Compound; Space group; System; Theory; Remark; ω_max(Γ) [cm^-1]
ordered W0.75Mo0.25O3; P4, no. 75; (001) in-plane biaxial strain of +1.5%; MACE-MPA-0 (machine-learned potential); without LO-TO splitting; 1010
ordered Cd0.5Zn0.5O; P3m1, no. 156; (0001) in-plane biaxial strain of -1.2%; PET-OMAD-S (machine-learned potential); without LO-TO splitting; 539